First-principles data

According to r2SCAN+SOC, a (11-20)-oriented surface of AuAg3In (space group R3m) (slab thickness = 10.4 Å) (remark: doubtful: it includes the strain energy of another functional's geometry) has a surface energy of 0.76 J/m².